{"compound": "SnGeS2Se2", "space_group": "P21/m", "system": "In substituting for Sn (In_{Sn}), 1 out of 4", "method": "optB86b-vdW", "remark": "doubtful: the moment doesn't fit the electron count, so bands are partly filled on this k-mesh", "total spin magnetic moment of the cell [μ_B]": 0.778, "maximum spin magnetic moment on a single atom [μ_B]": 0.151}
{"compound": "scheelite ZrGeO4", "system": "Cd substituting for Zr (Cd_{Zr}), 1 out of 4", "method": "DFT (PBEsol)", "total spin magnetic moment of the cell [μ_B]": 2, "maximum spin magnetic moment on a single atom [μ_B]": 0.190}
{"compound": "intermetallic Ti2AgAl3", "space_group": "R-3m", "system": "neutral He interstitial (He_{i}), supercell of 24 atoms", "method": "optB86b-vdW", "remark": "doubtful", "total spin magnetic moment of the cell [μ_B]": 1.325, "maximum spin magnetic moment on a single atom [μ_B]": 0.183}
{"compound": "silver vanadium fluoride (AgVF6)", "space_group": "R-3", "system": "Hg substituting for Ag (Hg_{Ag}), 1 out of 4", "method": "r2SCAN meta-GGA", "total spin magnetic moment of the cell [μ_B]": 1, "maximum spin magnetic moment on a single atom [μ_B]": 0.325}
{"compound": "sodium uranium fluoride (Na2UF6)", "space_group": "P-3", "system": "Sr substituting for Na (Sr_{Na}) (site 1 of 3), 1 out of 8", "method": "r2SCAN meta-GGA", "total spin magnetic moment of the cell [μ_B]": 9, "maximum spin magnetic moment on a single atom [μ_B]": 1.950}
{"compound": "K2FeCuC6N6", "space_group": "P-1", "system": "neutral K vacancy, 32-atom cell", "method": "rev-vdW-DF2+U", "total spin magnetic moment of the cell [μ_B]": 3.001, "maximum spin magnetic moment on a single atom [μ_B]": 1.040}
{"compound": "CsZn2BO3Cl2", "space_group": "R32", "system": "N substituting for O (N_{O}), 1 out of 12", "method": "DFT (PBEsol)", "total spin magnetic moment of the cell [μ_B]": 1, "maximum spin magnetic moment on a single atom [μ_B]": 0.448}
{"compound": "calcium silver rhodium hydride (CaAgRhH6)", "space_group": "F-43m", "system": "Na substituting for Ca (Na_{Ca}), 1 out of 8", "method": "r²SCAN+rVV10", "remark": "doubtful: the moment doesn't fit the electron count, so bands are partly filled on this k-mesh", "total spin magnetic moment of the cell [μ_B]": 0.786, "maximum spin magnetic moment on a single atom [μ_B]": 0.041}
{"compound": "Ga6Al2N5P3", "space_group": "Pm", "system": "neutral vacant Ga site (Va_{Ga}) (site 2 of 6), supercell of 32 atoms", "method": "r2SCAN meta-GGA", "remark": "doubtful: the moment doesn't fit the electron count, so bands are partly filled on this k-mesh", "total spin magnetic moment of the cell [μ_B]": 1.585, "maximum spin magnetic moment on a single atom [μ_B]": 0.426}
{"compound": "CsBiNb2O7", "space_group": "Pmc21", "system": "N substituting for O (site 4 of 4), 1 in 28", "method": "r2SCAN meta-GGA", "total spin magnetic moment of the cell [μ_B]": 1, "maximum spin magnetic moment on a single atom [μ_B]": 0.652}
{"compound": "Al8PAs3Sb4", "space_group": "R3m", "system": "Sn substituting for Sb (Sn_{Sb}) (site 1 of 4), 25% Sn substitution", "method": "r2SCAN meta-GGA", "remark": "doubtful", "total spin magnetic moment of the cell [μ_B]": 0.373, "maximum spin magnetic moment on a single atom [μ_B]": 0.135}
{"compound": "enargite-type Cu3PS4", "system": "Fe substituting for P (Fe_{P}), 1 out of 4", "method": "DFT (PBEsol)", "total spin magnetic moment of the cell [μ_B]": 3, "maximum spin magnetic moment on a single atom [μ_B]": 2.419}
{"compound": "wolframite-type GaTaO4", "space_group": "P2/c", "system": "Zn substituting for Ta (Zn_{Ta}), 1 out of 4", "method": "WC", "total spin magnetic moment of the cell [μ_B]": 3, "maximum spin magnetic moment on a single atom [μ_B]": 0.412}
{"compound": "B5P2As2Sb", "space_group": "R3m", "system": "neutral As vacancy (site 2 of 2), 30-atom cell", "method": "WC", "remark": "doubtful: the moment doesn't fit the electron count, so bands are partly filled on this k-mesh", "total spin magnetic moment of the cell [μ_B]": 0.876, "maximum spin magnetic moment on a single atom [μ_B]": 0.042}
{"compound": "Ag2MnSnS4", "space_group": "I-4", "system": "Pb substituting for Sn, 1 in 4", "method": "r2SCAN meta-GGA", "total spin magnetic moment of the cell [μ_B]": 0.000, "maximum spin magnetic moment on a single atom [μ_B]": 4.285}
{"compound": "Y2CI2", "space_group": "R-3m", "system": "neutral vacant Y site (Va_{Y}), supercell of 35 atoms", "method": "r²SCAN0", "total spin magnetic moment of the cell [μ_B]": 3, "maximum spin magnetic moment on a single atom [μ_B]": 0.373}
{"compound": "lithium niobate-type MgTiO3", "system": "Te substituting for Mg (Te_{Mg}), 1 out of 8", "method": "DFT (PBEsol)", "total spin magnetic moment of the cell [μ_B]": 2, "maximum spin magnetic moment on a single atom [μ_B]": 0.262}
{"compound": "cadmium mercury zinc selenide (Cd3Hg2ZnSe6)", "space_group": "Pm", "system": "Sb substituting for Se (Sb_{Se}) (site 5 of 6), 1 out of 12", "method": "r2SCAN meta-GGA", "remark": "doubtful: the moment doesn't fit the electron count, so bands are partly filled on this k-mesh", "total spin magnetic moment of the cell [μ_B]": 0.778, "maximum spin magnetic moment on a single atom [μ_B]": 0.208}
{"compound": "hafnium zirconium titanium oxide (Hf2ZrTiO8)", "space_group": "P-42m", "system": "neutral vacant Hf site (Va_{Hf}), supercell of 24 atoms", "method": "r2SCAN meta-GGA", "total spin magnetic moment of the cell [μ_B]": 4, "maximum spin magnetic moment on a single atom [μ_B]": 0.537}
{"compound": "GaAl7P3As5", "space_group": "Pm", "system": "neutral As vacancy (site 4 of 5), 32-atom cell", "method": "r2SCAN meta-GGA", "remark": "doubtful", "total spin magnetic moment of the cell [μ_B]": 1}
{"compound": "Chevrel-phase UMo6S8", "system": "Cl substituting for S (Cl_{S}) (3-fold site), 6.25% Cl substitution", "method": "HISS", "total spin magnetic moment of the cell [μ_B]": 5.006, "maximum spin magnetic moment on a single atom [μ_B]": 2.599}
{"compound": "Bi3SbSeTe5", "space_group": "Cm", "system": "neutral vacant Bi site (Va_{Bi}) (site 1 of 3), supercell of 30 atoms", "method": "rSCAN", "remark": "doubtful: the moment doesn't fit the electron count, so bands are partly filled on this k-mesh", "total spin magnetic moment of the cell [μ_B]": 0.778, "maximum spin magnetic moment on a single atom [μ_B]": 0.159}
{"compound": "NbSe2IBr", "space_group": "P-1", "system": "Te substituting for I (Te_{I}), 1 out of 6", "method": "DFT-LDA", "total spin magnetic moment of the cell [μ_B]": 0.997, "maximum spin magnetic moment on a single atom [μ_B]": 0.221}
{"compound": "cesium magnesium silver sulfide (CsMgAgS2)", "space_group": "Cmme", "system": "neutral S antisite on the Ag site (S_{Ag}), supercell of 30 atoms", "method": "DFT-LDA", "total spin magnetic moment of the cell [μ_B]": 0.999, "maximum spin magnetic moment on a single atom [μ_B]": 0.249}